DFT results

Formula	System	Method	Remark	Result
wurtzite Al₀.₆₇Sc₀.₃₃N doped with Be on 18.8% of cation sites and charge-compensated by vacancies on 6.25% of the N sites	stress-free, one quasi-random Al23Sc16Be9N45 cell, single domain	r2SCAN+rVV10	this method missed its lab check	d33 30.4 pm/V; d31 -10.7 pm/V; d15 -0.8 pm/V; substrate-clamped piezoelectric response d33,f along c 15.79 pm/V
Li-Ti co-doped wurtzite AlN with 4.17% Li and 8.33% Ti on the cation sites	stress-free, one quasi-random Al42Ti4Li2N48 cell, single domain	DFT (LDA)	the same calculation in r2SCAN+rVV10 missed its lab check	d33 8.5 pm/V; d31 -3.3 pm/V; d15 -2.9 pm/V; substrate-clamped piezoelectric response d33,f along c 5.90 pm/V
wurtzite Zn₀.₆₇Mg₀.₃₃O:Al with 12.5% cation-site substitution and 6.25% of cation sites vacant for charge compensation	stress-free, one quasi-random Zn23Mg16Al6O48 cell, single domain	DFT (LDA)	the same calculation in r2SCAN+rVV10 missed its lab check	d33 20.8 pm/V; d31 -8.6 pm/V; d15 -10.6 pm/V; substrate-clamped piezoelectric response d33,f along c 10.47 pm/V
polar Pca2₁ phase of ZrO₂ with 12.5 cat.% Y and 12.5 cat.% Nb	stress-free, one quasi-random Zr24Y4Nb4O64 cell, single domain, axis 1 the long one and 3 along the polarization as counted from fluorite	DFT-HSE06	not checked against measurements	d33 -3.6 pm/V; d31 -15.0 pm/V; d32 -3.4 pm/V; d15 -8.5 pm/V; d24 8.9 pm/V; substrate-clamped piezoelectric response d33,f along c -6.54 pm/V
Gd,Ti-codoped polar orthorhombic (Pca2_1) HfO₂ with Gd on 6.25% and Ti on 3.12% of the cation sites and compensating vacancies on 1.56% of the O sites	stress-free, one quasi-random Hf29Gd2TiO63 cell, single domain, axis 1 the long one and 3 along the polarization as counted from fluorite	DFT-PBEsol	not checked against measurements	d33 -1.5 pm/V; d31 -2.8 pm/V; d32 -1.8 pm/V; d15 -2.1 pm/V; d24 9.0 pm/V; substrate-clamped piezoelectric response d33,f along c -3.03 pm/V
polar orthorhombic (Pca21) ZrO2 with Ba on 3.12% of the cation sites and Ta on 6.25% of the cation sites	stress-free, one quasi-random Zr29Ta2BaO64 cell, single domain, axis 1 the long one and 3 along the polarization as counted from fluorite	DFT-r2SCAN	not checked against measurements	d33 -2.2 pm/V; d31 -6.0 pm/V; d32 -2.7 pm/V; d15 -3.7 pm/V; d24 10.4 pm/V; substrate-clamped piezoelectric response d33,f along c -4.72 pm/V
yttrium-doped wurtzite Al₀.₇₅Sc₀.₂₅N (2.08% of cation sites)	stress-free, one quasi-random Al35Sc12YN48 cell, single domain	DFT-PBEsol	the same calculation in r2SCAN+rVV10 missed its lab check	d33 18.7 pm/V; d31 -7.0 pm/V; d15 -3.2 pm/V; substrate-clamped piezoelectric response d33,f along c 10.64 pm/V
polar orthorhombic (Pca21) Hf0.5Zr0.5O2 with Ge on 6.25% of the cation sites and uncompensated vacancies on 1.56% of the O sites	stress-free, one quasi-random Hf15Zr15Ge2O63 cell, single domain, axis 1 the long one and 3 along the polarization as counted from fluorite	DFT (LDA)	not checked against measurements	d33 -3.5 pm/V; d31 -1.4 pm/V; d32 -2.4 pm/V; d15 -6.3 pm/V; d24 12.9 pm/V; substrate-clamped piezoelectric response d33,f along c -4.75 pm/V
neodymium-doped wurtzite GaN (16.7% of cation sites)	stress-free, one quasi-random Ga40Nd8N48 cell, single domain	DFT-PBEsol	the same calculation in r2SCAN+rVV10 missed its lab check	d33 6.4 pm/V; d31 -3.2 pm/V; d15 -5.8 pm/V; substrate-clamped piezoelectric response d33,f along c 3.94 pm/V
polar orthorhombic (Pca21) ZrO2 with Lu on 6.25% of the cation sites and Nb on 6.25% of the cation sites	stress-free, one quasi-random Zr28Lu2Nb2O64 cell, single domain, axis 1 the long one and 3 along the polarization as counted from fluorite	r2SCAN+rVV10	not checked against measurements	d33 -2.6 pm/V; d31 -3.1 pm/V; d32 -3.1 pm/V; d15 -3.1 pm/V; d24 9.1 pm/V; substrate-clamped piezoelectric response d33,f along c -4.55 pm/V
wurtzite AlN with In on 8.33% of the cation sites, with the dopants filling whole columns along c	stress-free, Al44In4N48 cell, single domain	DFT-r2SCAN	the same calculation in r2SCAN+rVV10 missed its lab check	d33 4.9 pm/V; d31 -2.1 pm/V; d15 -2.8 pm/V; substrate-clamped piezoelectric response d33,f along c 3.71 pm/V
polar orthorhombic (Pca21) Hf₀.₅Zr₀.₅O₂ with Ta on 6.25% of the cation sites and N on 3.12% of the anion sites	stress-free, one quasi-random Hf15Zr15Ta2O62N2 cell, single domain, axis 1 the long one and 3 along the polarization as counted from fluorite	r2SCAN+rVV10	not checked against measurements	d33 -1.9 pm/V; d31 -3.1 pm/V; d32 -2.3 pm/V; d15 -3.3 pm/V; d24 7.6 pm/V; substrate-clamped piezoelectric response d33,f along c -3.54 pm/V
polar Pca2₁ phase of HfO₂ with 3.12 cat.% La and 3.12 cat.% Nb	stress-free, one quasi-random Hf30LaNbO64 cell, single domain, axis 1 the long one and 3 along the polarization as counted from fluorite	DFT-HSE06	not checked against measurements	d33 -1.8 pm/V; d31 -5.5 pm/V; d32 -1.3 pm/V; d15 -4.1 pm/V; d24 6.1 pm/V; substrate-clamped piezoelectric response d33,f along c -3.55 pm/V
wurtzite ZnO with Li on 8.33% of the cation sites and Al on 8.33% of the cation sites	stress-free, one quasi-random Zn40Li4Al4O48 cell, single domain	DFT-r2SCAN	the same calculation in r2SCAN+rVV10 missed its lab check	d33 12.0 pm/V; d31 -5.8 pm/V; d15 -11.8 pm/V; substrate-clamped piezoelectric response d33,f along c 6.16 pm/V
polar orthorhombic (Pca21) ZrO2 with Mn on 9.38% of the cation sites and compensating vacancies on 4.69% of the O sites	stress-free, one quasi-random Zr29Mn3O61 cell, single domain, axis 1 the long one and 3 along the polarization as counted from fluorite	DFT-r2SCAN	not checked against measurements; a more distorted form of the stress-free polar phase is lower	d33 -0.5 pm/V; d31 -0.1 pm/V; d32 -2.6 pm/V; d15 2.1 pm/V; d24 13.5 pm/V; substrate-clamped piezoelectric response d33,f along c -1.47 pm/V
polar orthorhombic (Pca21) ZrO2 with Sc on 3.12% of the cation sites and Nb on 3.12% of the cation sites	stress-free, one quasi-random Zr30ScNbO64 cell, single domain, axis 1 the long one and 3 along the polarization as counted from fluorite	DFT (LDA)	not checked against measurements	d33 -3.4 pm/V; d31 -1.0 pm/V; d32 -2.9 pm/V; d15 -2.2 pm/V; d24 9.1 pm/V; substrate-clamped piezoelectric response d33,f along c -4.73 pm/V